Task: estimate the r²SCAN result for a Ga atom (with a share of the trapped electrons; neighbours O at 1.84, 1.91 and 1.91 Å; nearest metal In at 2.64 Å; 1.71 Å from the defect) at an O vacancy with one H 2.2 Å away (charge -1; as H on metal; the missing O was bonded to 1 In, 1 Ga and 1 Zn; the metals nearest to the vacant site are In at 1.6 Å, Ga at 1.7 Å, Zn at 2.5 Å, Zn at 2.7 Å and Ga at 3.7 Å) in amorphous InGaZnO4 (remark: such values missed their lab check; a learned potential made the glass; metals trap two of the electrons, and in HSE06 such forms are almost never as stable as charge +1).
Answer: C_Q (e²qQ/h) of ⁷¹Ga -12.9 MHz and EFG tensor asymmetry 0.68

Q: What does HSE06 on r2SCAN geometries give for a Ga atom (bonded to 5 O at 1.87 to 2.11 Å) in a-InGaO (In:Ga = 1:1) (defect-free, quenched sample 7) (remark: such values missed their lab check; a learned potential made the glass)?
A: The C_Q (e²qQ/h) of ⁷¹Ga is -28.8 MHz.

Task: estimate the r²SCAN result for a Ga atom (bonded to 5 O at 1.84 to 2.05 Å) in amorphous In-Ga-Zn oxide (In:Ga:Zn = 1:4:1) (defect-free, quenched sample 6) (remark: such values missed their lab check; a learned potential made the glass).
Answer: C_Q (e²qQ/h) of ⁷¹Ga -11.1 MHz and EFG tensor asymmetry 0.58

Q: What does LAK on r2SCAN geometries give for a Ga atom (bonded to 4 O; 2.38 Å from the defect) at an O vacancy (charge +2; the missing O was bonded to 3 Ga; nearest metals Ga at 1.8 Å, Ga at 2.0 Å, Ga at 2.4 Å, Ga at 3.2 Å and Ga at 3.2 Å) in a-GaZnO (Ga:Zn = 5:1) (remark: such values missed their lab check; a learned potential made the glass; the sign means little, as η is near 1)?
A: The C_Q (e²qQ/h) of ⁷¹Ga is -14.6 MHz.